{"compound": "trigonal PdAuIn2 (10-10)", "space_group": "P-3m1", "system": "7.3 Å thick layer", "method": "BEEF-vdW", "remark": "doubtful: it includes the strain energy of another functional's geometry", "surface energy [J/m2]": 0.65}
{"compound": "WPt3Cu2", "space_group": "P4/mmm", "system": "(101) surface, 8.0 Å film", "method": "LDA", "remark": "doubtful: it includes the strain energy of another functional's geometry", "surface energy [J/m2]": 2.87}
{"compound": "orthorhombic ordered WGe0.5Si1.5 (010)", "space_group": "Immm", "system": "7.9 Å thick layer", "method": "PBEsol", "surface energy [J/m2]": 2.39}
{"compound": "orthorhombic YSc2CuAl3Ge2 (010)", "space_group": "Amm2", "system": "11.8 Å thick layer", "method": "MACE-MPA-0 (machine-learned potential)", "surface energy [J/m2]": 1.18}
{"compound": "K2NiF4-type K2CoF4 (001)", "space_group": "I4/mmm", "system": "6.5 Å thick layer", "method": "MS-B86bl", "remark": "doubtful: it includes the strain energy of another functional's geometry", "surface energy [J/m2]": 0.11}
{"compound": "orthorhombic Mg2ZnSi (010)", "space_group": "Amm2", "system": "7.8 Å thick layer", "method": "WC", "remark": "doubtful: it includes the strain energy of another functional's geometry", "surface energy [J/m2]": 1.07}
{"compound": "monoclinic Au3GaSn (010)", "space_group": "P21/m", "system": "6.3 Å thick layer", "method": "HSE12s+SOC", "remark": "doubtful: it includes the strain energy of another functional's geometry", "surface energy [J/m2]": 0.73}
{"compound": "tetragonal ordered Ba0.5Ca0.5Te2 (100)", "space_group": "P4/nbm", "system": "10.3 Å thick layer", "method": "HSE06", "surface energy [J/m2]": 0.37}
{"compound": "Mn2ZnC", "space_group": "R3m", "system": "(11-20) surface, 4.2 Å film", "method": "HSE06", "remark": "doubtful: it includes the strain energy of another functional's geometry", "surface energy [J/m2]": 1.76}
{"compound": "monoclinic Ag2Te2Se (001)", "space_group": "C2/m", "system": "17.1 Å thick layer", "method": "HISS", "remark": "doubtful: it includes the strain energy of another functional's geometry", "surface energy [J/m2]": 0.87}
{"compound": "rhombohedral Co3Cu (11-20)", "space_group": "R-3m", "system": "4.9 Å thick layer", "method": "HISS", "remark": "doubtful: it includes the strain energy of another functional's geometry", "surface energy [J/m2]": 1.64}
{"compound": "MnFe4", "space_group": "Fmmm", "system": "(010) surface, 5.9 Å film", "method": "MEAM (force field)", "surface energy [J/m2]": 2.18}